{"compound": "theta-Al2O3", "system": "Mg_Al-Si_Al complex, charge -1, spin 1/2, on the Al site with 4 O at a mean 1.77 Å and the Al site with 6 O at a mean 1.93 Å, about C1 symmetry, nucleus: O with 1 Si at 1.71 Å and 2 Al at 1.87 to 1.90 Å, 1.71 Å from the atom with the most spin", "method": "HSE06", "remark": "this charge is never the stable one", "principal ¹⁷O hyperfine value (smallest in size) [MHz]": -109, "principal ¹⁷O hyperfine value (middle in size) [MHz]": -110, "principal ¹⁷O hyperfine value (largest in size) [MHz]": -139, "core-polarization part of the isotropic ¹⁷O hyperfine coupling [MHz]": 5.54}
{"compound": "m-ZrO2", "system": "Cr_Zr, charge -2, spin 2, about C1 symmetry, nucleus: O with 1 Cr at 2.00 Å and 2 Zr at 2.00 to 2.10 Å, 2.0 Å from the atom with the most spin", "method": "HSE06", "principal ¹⁷O hyperfine value (smallest in size) [MHz]": 2.64, "principal ¹⁷O hyperfine value (middle in size) [MHz]": 2.89, "principal ¹⁷O hyperfine value (largest in size) [MHz]": 3.52, "core-polarization part of the isotropic ¹⁷O hyperfine coupling [MHz]": -0.23}
{"compound": "baddeleyite-type HfO2", "system": "C_O-Nb_Hf complex, charge +2, spin 1/2, on the O site with 3 Hf at a mean 2.08 Å, about C1 symmetry, nucleus: O with 3 Hf at 2.05 to 2.11 Å, 2.8 Å from the atom with the most spin", "method": "HSE06", "principal ¹⁷O hyperfine value (smallest in size) [MHz]": -4.59, "principal ¹⁷O hyperfine value (middle in size) [MHz]": -4.63, "principal ¹⁷O hyperfine value (largest in size) [MHz]": -13.4, "core-polarization part of the isotropic ¹⁷O hyperfine coupling [MHz]": 2.19}
{"compound": "HfZrO4", "space_group": "No. 7", "system": "Sc_Hf-Ti_Hf complex, polar orthorhombic phase, Hf and Zr in alternate (001) planes, charge 0, spin 1/2, about C1 symmetry, nucleus: O with 1 Ti at 1.86 Å, 1 Zr at 2.26 Å and 1 Hf at 2.41 Å, 2.4 Å from the atom with the most spin", "method": "HSE06", "remark": "a lower, rearranged state exists", "principal ¹⁷O hyperfine value (smallest in size) [MHz]": 0.72, "principal ¹⁷O hyperfine value (middle in size) [MHz]": 1.50, "principal ¹⁷O hyperfine value (largest in size) [MHz]": -80.2, "core-polarization part of the isotropic ¹⁷O hyperfine coupling [MHz]": 23.8}